1. NaNO3 [R32]: TASK calculated band-gap energy 4.10 eV